Calculated properties

PbZrO₃ (No. 87); r2SCANh; calculated smallest direct gap 3.514 eV
Ca₄AsBiO (No. 107); DFT (PBEsol); calculated smallest direct gap 1.224 eV
Ga₂B₂N₃P (No. 25), in the Al₂B₂N₃P lattice; rev-vdW-DF2; calculated smallest direct gap 1.380 eV
Pb₂TeS (No. 123), under +1.8% shear between [110] and [001]; hybrid DFT (HSE06); calculated smallest direct gap 0.589 eV